DFT results

| crystal | symmetry | case | method | remark | log10[D_Pd (cm² s⁻¹)] for net mass transport, not tracer diffusion, at 100 °C, ⊥ c | log10[D_Pd (cm² s⁻¹)] for net mass transport, not tracer diffusion, at 300 °C, ⊥ c | log10[D_Pd (cm² s⁻¹)] for net mass transport, not tracer diffusion, at 400 °C, ⊥ c | frequency factor D0 for net palladium transport perpendicular to the c axis (not tracer diffusion) [cm²/s] |
|---|---|---|---|---|---|---|---|---|
| palladium silicide | No. 189 | 0.2 atomic percent excess silicon | r²SCAN + transition-state theory with r²SCAN vibrations | this method missed its lab check on diffusion in compounds; the vibrations may not be converged with the k-points; the crystal distorts easily, so it may depend on the cell; may be far off, as the crystal is nearly unstable; a lower path may exist | -23.5 | -17.7 | -16.0 | 2e-07 |